DFT results

Calculations on Nb20Co3Pt6Al (Pm) with DFT-r2SCAN yield a bulk modulus K of 210 GPa.

With DFT-r2SCAN, we obtain for the (102) Ni2CuZn2Ga surface (P4/mmm) (no spin) a surface energy per unit area of 1.57 J m⁻².

Calculations on LiHf2ZrS6 (P-31m) with DFT-r2SCAN yield a mass density of 5.01 g cm⁻³, a decomposition energy (negative if stable) of 16 meV/atom, an E_coh of 5.56 eV/atom and an electronic DOS g(E_F) of 0.32 per eV per atom.

Calculations on ScSiTe3 (R-3) with r2SCAN+rVV10 yield a shear modulus G of 17.5 GPa and a modulus of elasticity in tension of 43 GPa.

Calculations on Al2MoO6 (P42/mnm) with DFT-PBEsol yield a mean atomic volume of 9.6 Å³ per atom.

Calculations on Si3N4 (P6/m) with DFT-r2SCAN yield a shear modulus G of 94 GPa and a modulus of elasticity in tension of 235 GPa. As measured, Si3N4 (β (hexagonal), P63/m) has a Young's modulus of 290 GPa. As measured, Si3N4 (β, P63/m) has a shear modulus of 122 GPa.

Calculations on CaLaAgHgO4 (P2/m) with DFT-r2SCAN yield a net magnetization of 0.00 μB per atom.

Calculations on tungstic oxide (P-421m) with DFT-HSE06 yield a computed minimum direct band gap of 3.20 eV. In the lab, WO3 (P21/c) shows a smallest direct gap of 3.5 eV (direct optical gap, photoelectrochemical).

With DFT-r2SCAN, we obtain for ZrFe3 (R-3m) a mass density of 7.56 g cm⁻³, a decomposition energy (negative if stable) of 21 meV/atom, an E_coh of 5.05 eV/atom and an electronic DOS g(E_F) of 0.40 per eV per atom.

Calculations on Sn2Se3 (Pnma) with r2SCAN+rVV10 yield a net magnetization of 0.00 μB per atom.

Calculations on SnWO4 (Pnma) with DFT-r2SCAN yield a heat of formation of -1.99 eV/atom. As measured, SnWO4 (phase not stated) has a formation enthalpy of -1163 kJ/mol (298 K).

With r2SCAN+rVV10, we obtain for the (001) K2Sr14Ge3Te9 surface (P1) (remark: may be polar) a surface energy per unit area of 0.61 J m⁻².

Calculations on NaGa5S8 (P-42m) with r2SCAN+rVV10 yield a mean atomic volume of 22.7 Å³ per atom.

Calculations on the (021) surface of K3Au2In5 (Ibam) with DFT-r2SCAN yield a surface energy per unit area of 0.33 J m⁻².

Calculations on tungsten silicide (C2/c) with DFT-r2SCAN (remark: with spin-orbit coupling) yield a decomposition energy (negative if stable) of 51 meV/atom.

With DFT-r2SCAN, we obtain for Ti2GaAl5Ge (I-4m2) a net magnetization of 0.00 μB per atom.